At the DFT (r2SCAN) level, GaB3N2P2 (Amm2) (at 3 GPa) shows a theoretical bandgap of 0.00 eV.
At the PBE+D3(BJ) level, vanadium(II) chloride (VCl$_2$) (C2/m, #12) (+1.5% shear, axes [010] and [001]) shows a net spin moment of 0.00 Bohr magnetons per atom.
According to DFT-PBEsol, HfTi$_2$V$_2$N$_5$ (Immm, #71) has a maximum first-shell bond length around nitrogen of 2.181 Å.
At the DFT (r2SCAN) level, LiCuIBr (P3m1, #156) shows a V/N of 26.7 Å3/atom.
According to DFT-PBE, Sc$_2$MnS$_4$Cl$_2$ (I4/mmm, #139) (+0.75% shear, axes [110] and [001]) has a density of states N(E) averaged over approximately E$_F$ ± 0.2 eV of 0.529 states/eV per atom, a largest local magnetic moment (spin contribution) of 3.281 μ_B, an E$_{strain}$ of 0.027 meV per atom and a shear stress σ$_s$ of 0.059 GPa.
At the DFT (r2SCAN) level, Ba$_2$LaTaO$_6$ (R$\bar{3}$, #148) (remark: doubtful: the cell is unstable against strain in DFT) shows an elastic stiffness coefficient c$_{11}$ of 163.1 GPa, an elastic stiffness coefficient c$_{12}$ of 157.2 GPa, an elastic stiffness coefficient c$_{13}$ of 92.64 GPa, an elastic stiffness coefficient c$_{33}$ of 179.8 GPa and an elastic stiffness coefficient c$_{44}$ of -5.75 GPa.
At the SevenNet-0 (machine-learned potential) level, FePI (Pmn21) (remark: without LO-TO splitting) shows a highest phonon wavenumber at q = 0 (without LO–TO splitting) of 363 cm-1.
According to MACE-MPA-0 (machine-learned potential), a two-dimensional crystal of gallium selenide (GaSe) (in-plane uniaxial ε = +1.5%, ⊥ shortest lattice translation) has an E$_{strain}$ of 1.393 meV per atom and a σ$_{2D}$ (uniaxial, tensile positive) of 0.940 N/m.
At the GFN1-xTB (tight binding) level, W7Mo (C2/m) (+1.6% uniaxial strain along [010], other dimensions held) shows an E$_{strain}$ of 5.635 meV per atom and a uniaxial stress σ (positive in tension) of 6.465 GPa.
At the DFT-PBEsol level, Sc$_2$AlN$_3$ (P$\bar{3}$m1, #164) shows a theoretical bandgap of 0.30 eV.
According to GW (G0W0@PBE), NaInClBr (P4mm, #99) has a theoretical bandgap of 3.40 eV.
According to PBE+D3(BJ), BiSb$_3$S$_2$Te$_4$ (R3m, #160) has a V/N of 29.1 Å3/atom.